DFT-PBEsol predicts that ordered HgPbTe₀.₅Se₁.₅ (space group Fmm2, no. 42) (remark: doubtful: the cell and its end members may not have kept one structure) has a formation energy referenced to the P4̄m2 phases of HgPbSe₂ and HgPbTe₂ of -0.856 meV/atom.